Calculated properties

When a Cl atom (bonded to N of the surface) of reacted Cl2 (split into Cl (on Hf) and Cl (on N)) on aminated m-HfO2(001) with 3.8 bridging NH2/nm² and 3.8 bridging OH/nm² (at a coverage of 0.95/nm²) is calculated with HSE06 ΔSCF on r2SCAN+rVV10 geometries (remark: its lab check passed, but had no case like this; the surface is metastable, as it has a lower form; other products may be lower; less sure, as electrons probably drifted into a level that the hole pulls down), the core-level Cl 2p3/2 binding energy (from the vacuum level of the adsorbate-free surface, calibrated to one measured line) is 204.46 eV.
When a Cl atom (in Cl5H5HfN3Si2; bonded to Si; Cl-Si 2.04 Å; one of 4 alike) of the adsorbed product of the step Hf-N-H* + Si2Cl6 → Hf-N-Si(SiCl3)Cl2* + HCl (earlier: HfCl4 binds at N-H and loses Cl as HCl, then NH3 replaces the grafted group's Cl with NH2, releasing HCl (three times); SiCl3 = trichlorosilyl) on β-Si3N4(0001) (6.0 NH2/nm², 6.0 NH/nm²) (at a coverage of 0.67/nm²) is calculated with HSE06 ΔSCF on r2SCAN+rVV10 geometries (remark: its lab check passed, but had no case like this; the product may have lower forms), the core-level Cl 2p3/2 binding energy (from the vacuum level of the adsorbate-free surface, calibrated to one measured line) is 203.35 eV.